Simulation summary

| crystal | space group | method | E_form of a 5 nm particle from MLFF-relaxed slabs not re-relaxed in DFT [eV/atom] |
|---|---|---|---|
| YIrGe2 | Immm, No. 71 | r²SCAN, with faces that a learned potential relaxed and DFT didn't | -0.627 |
| RbInBr2F2 | P4/mmm | r²SCAN, with faces that a learned potential relaxed and DFT didn't | -2.090 |